Q: What does PBEsol on r²SCAN geometries give for Zn impurity in Os (P6_3/mmc, hexagonal) (remark: the same calculation in r2SCAN missed its lab check on differences between solutes)?
A: The Q_vac (equilibrium, from the most stable site) is 6.09 eV.

Q: What does r²SCAN+rVV10//rev-vdW-DF2 give for the reaction Al(CH3)3* → Al(CH3)2* + CH3* on Al/Sc-terminated Al3Sc(111) precovered with 3.0 (Cp) per nm² (2.03 nm² cell) (remark: the same calculation in rev-vdW-DF2 missed its lab check on clean surfaces' barriers; the surface itself rearranges; may include a further rebuilding of the surface)?
A: The activation energy (E_a) relative to the adsorbed reactant state is 0.63 eV, the reverse activation energy relative to the separately adsorbed products is 1.11 eV and the apparent activation energy relative to the gas-phase reactant is 0.03 eV.

Task: estimate the rev-vdW-DF2//r²SCAN+rVV10 result for the reaction Al* + 3 F* + H2O(g) → Al vacancy + AlF2(OH)(g) + HF(g) at a top Al atom (originally bonded to 3 F and 3 O) on fluorinated α-Al2O3(0001), θ(F) = 10.2 nm⁻² (reconstructed surface, 1.37 nm² cell) (remark: r2SCAN+rVV10 missed its lab check on which materials etch; the surface has many rebuilt forms, and lower ones may exist).
Answer: overall reaction energy per atom removed 4.52 eV

Task: estimate the r²SCAN on HSE06 geometries result for Ca on Al's site next to Ti on Al's site in wurtzite AlN (P63mc) (charge +1, spin 1/2, about C1 symmetry, nucleus: N with 3 Al at 1.90 to 1.94 Å and 1 Ca at 2.21 Å, with the most spin).
Answer: ¹⁴N nuclear quadrupole coupling constant 4.49 MHz and site spin magnetisation (Voronoi-cell integration) 0.684 electrons

Task: estimate the RPBE result for Ru (Fm-3m, cubic) (relaxed [100] tensile loading at a fixed hydrostatic pressure of 4 GPa, with the pressurized crystal as the stress and strain reference) (remark: past the first instability in r2SCAN).
Answer: true stress σ at a tensile strain of 22.5% 46.7 GPa, true stress σ at a tensile strain of 25% 46.5 GPa, true stress σ at a tensile strain of 27.5% 46.3 GPa, true stress σ at a tensile strain of 30% 45.9 GPa and true stress σ at a tensile strain of 32.5% 44.5 GPa

Task: estimate the transition-state theory on HSE06-D3(BJ)//r²SCAN+rVV10 result for the reaction H2Se(g) → SeH* + H* (dissociative adsorption; SeH goes to the Ga atom and H to the Sb atom) at two bonded surface atoms (bare Ga and bare Sb) on clean (110)-oriented GaSb surface (1.58 nm² supercell) (remark: r2SCAN+rVV10 missed its lab check on barriers).
Answer: decadic logarithm of the rate per available site in 1/s, from the gas phase over the barrier, at 1 Torr and 400 °C 2.6, decadic logarithm of the rate per available site in 1/s, from the gas phase over the barrier, at 1 Torr and 550 °C 2.6, decadic logarithm of the rate per available site in 1/s, from the gas phase over the barrier, at 1 Torr and 700 °C 2.6, log k (base 10, s⁻¹) referenced to the adsorbed state, T = 400 °C 6.4, log k (base 10, s⁻¹) referenced to the adsorbed state, T = 550 °C 7.6 and log k (base 10, s⁻¹) referenced to the adsorbed state, T = 700 °C 8.5

Q: What does PBEsol on rescaled r²SCAN geometries give for one nitrogen atom introduced into the amorphous Al60Ti40 structure (average over structural realizations, fractional occupancy 0.5 at the lowest-energy site, at equilibrium in an ideal N2 atmosphere) (remark: not checked against measurements; a learned potential made the glass)?
A: The decadic logarithm of the 25 °C gas pressure in bars is -96.9, the decadic logarithm of the 100 °C gas pressure in bars is -75.6 and the decadic logarithm of the 400 °C gas pressure in bars is -38.1.

Q: What does RPBE ΔSCF on r²SCAN+rVV10 geometries give for a Mo atom (in ClMoO2; bonded to 2 O and Cl, and to N of the surface) of the adsorbed product of the step N-H* + MoO2Cl2 → N-MoO2Cl* + HCl on θ-TaN(0001), with a full layer of NH in the places of the next N (θ = 1.12 nm⁻²) (remark: its lab check passed, but had no case like this; an idealized termination; the program warned about the relaxation's electronic state; the slab is probably too thin, so it may be 0.4 eV off; its calibration, in a metal, may not carry over; the product may have lower forms; less sure for a transition metal in a compound)?
A: The Mo 3d5/2 core-level binding energy relative to E_F (calibrated against one experimental peak) is 230.10 eV.